First-principles data

Q: What does r2SCAN give for the Ar interstitial (Ar_{i}) in rutile germanium oxide (space group P42/mnm) (remark: the guest may have taken a host atom's site)?
A: The dNN(Ar–Ge) at q = +2 is 2.25 Å.